Simulation summary

crystal, case, method, remark, result
reaction CN* → C* + N* on Si-terminated C49-TiSi2(021) (axes a < c < b), -, rev-vdW-DF2, not checked against measurements, "surface reaction energy ΔE, each adsorbate in its own cell -1.27 eV"
amorphous silicon oxycarbide with 9% C and no H (modelled as Si42C10O64), "reaction Si-O + HF → Si-F + H-O of one molecule with one Si-O bond, at one 1.68 Å bond picked for a low product, with the attacked Si bonded to 3 O and 1 C, and the leaving O to 2 Si at an angle of 125° to the bond", PBE0-D3(BJ) on r²SCAN+rVV10 geometries, the same calculation in r2SCAN+rVV10 missed its lab check on reaction energies; the glass is a bond-switching model, reaction energy relative to the gas-phase molecule and the pristine glass (negative = exothermic) -1.91 eV
splitting of CH₂C(C)CH₂* into CH₂CC* and CH₂* on the Al₃Ta(110) surface with aluminum as the outermost layer, -, RPBE//rev-vdW-DF2, not checked against measurements, "surface reaction energy ΔE, each adsorbate in its own cell 0.49 eV"
dissociation of adsorbed BF₂ into adsorbed BF and F on Rh(211), -, optB88-vdW//rev-vdW-DF2, not checked against measurements, "surface reaction energy ΔE, each adsorbate in its own cell 0.01 eV"
non-crystalline HfO₂ with 6.7 surface OH groups per square nanometer, "reaction O-H* + HfCp(NMe2)3 → O-Hf(C5H5)(NMe2)2* + HNMe2 (HfCp(NMe2)3 = (cyclopentadienyl)tris(dimethylamido)hafnium) at a full inhibitor layer of 3-hexyne (bound by hexyne + H* → C6H11*; 2.5 per nm²), 1.19 nm² cell", ωB97M-V//r²SCAN+rVV10, "not checked against measurements; a surface atom is drawn up, over an unknown barrier; one patch of a glass that a learned potential made", adsorbed-product state energy with respect to the isolated reactants 0.29 eV; reaction energy from the separated reactants to the separated products -0.01 eV
*Al(C₂H₅)₂ + *IrCl(CO)₃ → *Al(C₂H₅)₂Cl + *Ir(CO)₃ on the mixed Al/Ir-terminated IrAl(110) surface, -, optB88-vdW//rev-vdW-DF2, this method puts whole depositions too far uphill, "surface reaction energy ΔE, each adsorbate in its own cell -0.90 eV"
bare Mo(110) surface, "reaction ZnEt* → Zn* + Et* (further dissociation; following ZnEt2 → ZnEt* + Et*; the grafted Zn is bonded to three Mo of the surface), 1.12 nm² cell", r²SCAN+rVV10, not checked against measurements, "energy of reaction -0.48 eV; ΔE_rxn, product at the best site found -0.63 eV"
NH₂NH(ads) → NH₂(ads) + NH(ads) on Ru(101̄5), -, RPBE//rev-vdW-DF2, not checked against measurements, "surface reaction energy ΔE, each adsorbate in its own cell -1.98 eV"
the reaction H2O* → OH* + H* on Ni/Si-terminated NiSi(111), -, optB88-vdW//rev-vdW-DF2, not checked against measurements, "surface reaction energy ΔE, each adsorbate in its own cell -1.50 eV"
bare Cu(111) surface, "reaction RuO4 → RuO3* + O* at a full inhibitor layer of butanoic acid (bound by nPrCOOH → C4H7O2* + ½ H2; 6.1 per nm²), less one molecule per cell,, 1.48 nm² cell", optB88-vdW//r²SCAN+rVV10, "not checked against measurements; the inhibitors move aside, over an unknown barrier", adsorbed-product state energy with respect to the isolated reactants -1.86 eV
"hydrogenated amorphous silicon carbonitride (a-SiCN:H, 21 at.% H, Si₄₆N₃₂C₂₆H₂₈ cell)", "reaction Si-H + NH3 → Si-NH2 + H2 of one molecule with one Si-H bond, at one 1.48 Å bond picked as typical, with the attacked Si bonded to 1 H, 1 N and 2 C, and the leaving H to 1 Si", r²SCAN on r²SCAN+rVV10 geometries, the same calculation in r2SCAN+rVV10 missed its lab check on reaction energies; the glass is a bond-switching model; this glass's gap and easiest reactions may be those of defects, "reaction energy E_rxn (w.r.t. the isolated molecule and bare glass, by-product outgassed, negative if downhill) 0.19 eV"
SiO₂(101) surface (α-cristobalite) bearing 4.9 OH/nm² as single silanols, "reaction O-H* + O-HfCl3* → (O)2HfCl2* + HCl (later ligand exchange; following O-H* + HfCl4 → O-HfCl3* + HCl; the grafted Hf is bonded to one O and one OH of the surface), 1.63 nm² cell", rev-vdW-DF2//r²SCAN+rVV10, not checked against measurements, reaction energy with products at infinite separation 0.63 eV; reaction energy with products still adsorbed 0.48 eV; ΔE_des of the gaseous product 0.15 eV
cyclo[CCCHCHCH](ads) → CHCHCHCC(ads) on the Al-terminated (100) surface of RuAl, -, r²SCAN+rVV10//rev-vdW-DF2, not checked against measurements, "surface reaction energy ΔE, each adsorbate in its own cell 1.55 eV"
dissociation of adsorbed CH₂NH into adsorbed CH₂N and H on Ni(111), -, rev-vdW-DF2, not checked against measurements, "surface reaction energy ΔE, each adsorbate in its own cell -0.52 eV"
reaction cyclo[CH(SiH)CHCHCHCH]* → cyclo[CH(Si)CHCHCHCH]* + H* on Si-terminated hexagonal MoSi2(10-11), -, rev-vdW-DF2, not checked against measurements, "surface reaction energy ΔE, each adsorbate in its own cell -0.52 eV"
metal–ligand bond scission on Ir(211) (Ir(cyclo[C(CHCH₃)CHCHCHCH])(cod)* → Ir(cod)* + cyclo[C(CHCH₃)CHCHCHCH]*), "cod: 1,5-cyclooctadiene", r²SCAN+rVV10//rev-vdW-DF2, this method puts whole depositions too far uphill, "surface reaction energy ΔE, each adsorbate in its own cell -1.38 eV"
the reaction CHOH* → HCO* + H* on Al/Rh-terminated RhAl(110), -, optB88-vdW//rev-vdW-DF2, not checked against measurements, "surface reaction energy ΔE, each adsorbate in its own cell -0.76 eV"
CH₃CC(ads) → CH₂CC(ads) + H(ads) on NiAl(110) with mixed Al/Ni termination, -, r²SCAN+rVV10//rev-vdW-DF2, not checked against measurements, "surface reaction energy ΔE, each adsorbate in its own cell 0.42 eV"
amorphous SiO2 with one OH group to six Si (modelled as Si36O75H6), "reaction Si-O + H2 → Si-H + H-O of one molecule with one Si-O bond, at one 1.63 Å bond picked for a low product, with the attacked Si bonded to 4 O, and the leaving O to 2 Si at an angle of 125° to the bond", rev-vdW-DF2 on r²SCAN+rVV10 geometries, the same calculation in r2SCAN+rVV10 missed its lab check on reaction energies; the glass is a bond-switching model, reaction energy relative to the gas-phase molecule and the pristine glass (negative = exothermic) 0.54 eV
decomposition of adsorbed CNH to adsorbed NH and adsorbed atomic carbon on Si-terminated NbSi₂(101̄2), -, optB88-vdW//rev-vdW-DF2, not checked against measurements; the surface itself rearranges, "surface reaction energy ΔE, each adsorbate in its own cell -0.53 eV"
"β-Si₃N₄(0001) (NH₂: 6.0 nm⁻², NH: 6.0 nm⁻²)", "etch step (*N)2SiF2 + MeOH(g) → (*N)SiF2(OCH3) + *NH (MeOH breaking the Si-N back bond; once the site has reacted with 1 HF; the site also has a dative bond to *NH2), 1.50 nm² cell", r²SCAN+rVV10, not checked against measurements; other bonds change too, product energy relative to the separated reactants -1.16 eV; reaction energy ΔE at the best site identified (product minus isolated reactants) -1.16 eV
the reaction MoF2* + H* → MoF* + HF* on Mo/N-terminated β-Mo2N(001), -, optB88-vdW//rev-vdW-DF2, this method puts whole depositions too far uphill, "surface reaction energy ΔE, each adsorbate in its own cell 1.75 eV"
non-crystalline Al₂O₃ with 7.2 surface OH groups per square nanometer, "reaction iPrOH → OiPr* + H* (by O-H scission; iPrOH = isopropanol), 1.11 nm² cell", optB88-vdW//r²SCAN+rVV10, not checked against measurements; one patch of a glass that a learned potential made; the product is barely a minimum; the slab has a lower form, adsorbed-product state energy with respect to the isolated reactants -0.69 eV
H-passivated Si(110) with a single H bonded to every outermost Si atom, "reaction BuSH → SBu* + H* (by S-H scission, opening one of the surface's Si-Si bonds; BuSH = butanethiol), 1.25 nm² cell", rev-vdW-DF2//r²SCAN+rVV10, not checked against measurements, adsorbed-product state energy with respect to the isolated reactants -0.25 eV
reaction tmeda* → CH3N(CH2)CH2CH2N(CH3)CH3* + H* on Co/Si-terminated CoSi(100), tmeda: tetramethylethylenediamine, optB88-vdW//rev-vdW-DF2, not checked against measurements, "surface reaction energy ΔE, each adsorbate in its own cell 0.31 eV"
otherwise clean Si(111)-2×2 with adatoms, "reaction H* + H* → H2(g) (recombinative desorption) at an adatom and the nearest rest atom (Si-H and Ge-H), 1.54 nm² cell", rev-vdW-DF2//r²SCAN+rVV10, not checked against measurements, reaction energy with products at infinite separation 0.94 eV; reaction energy with products still adsorbed 0.87 eV; ΔE_des of the gaseous product 0.08 eV
dissociation of CH₃Cl* into CH₃* and Cl* on the Si-terminated TiSi(210) surface (lattice parameters b < c < a), -, r²SCAN+rVV10//rev-vdW-DF2, not checked against measurements, "surface reaction energy ΔE, each adsorbate in its own cell -1.23 eV"
the reaction W((CH3)3CN)2(N(CH3)2)* → W((CH3)3CN)2* + N(CH3)2* on Si-terminated tetragonal WSi2(112), -, optB88-vdW//rev-vdW-DF2, this method puts whole depositions too far uphill, "surface reaction energy ΔE, each adsorbate in its own cell -0.68 eV"
the reaction RuCl4* + Si* → RuCl3* + SiCl* on Ru/Si-terminated CsCl-type RuSi(110), -, optB88-vdW//rev-vdW-DF2, this method puts whole depositions too far uphill, "surface reaction energy ΔE, each adsorbate in its own cell -0.70 eV"
AlN(0001) with 75% of the surface Al atoms bearing NH₂ and 25% bearing NH₃, "reaction N-H* + Ru(EtCp)(NC4H4) → N-Ru(NC4H4)* + EtCpH (Ru(EtCp)(NC4H4) = (ethylcyclopentadienyl)(pyrrolyl)ruthenium), 1.00 nm² cell", optB88-vdW//r²SCAN+rVV10, not checked against measurements; the polar slab has an unscreened field, adsorbed-product state energy with respect to the isolated reactants -0.49 eV
the reaction tmeda* → CH3N(CH3)CH2CHN(CH3)CH3* + H* on Al/Co-terminated CoAl(110), tmeda: tetramethylethylenediamine, r²SCAN+rVV10//rev-vdW-DF2, not checked against measurements; the slab's lower magnetic state isn't used, "surface reaction energy ΔE, each adsorbate in its own cell -0.80 eV"
"clean strained Si(001)-(2×1), ε∥ = +3.0%", "reaction Sb (second layer) + Si (top layer) → Sb (top layer) + Si (second layer) (direct exchange between the top two layers; the two bonded atoms swap places directly, with no adatom or vacancy to help), 2.51 nm² cell", rev-vdW-DF2//r²SCAN+rVV10, not checked against measurements; a bare dimer is flat rather than buckled in some state; its electronic state is in doubt; on this stretched face a flat dimer may be lower, energy of reaction -0.80 eV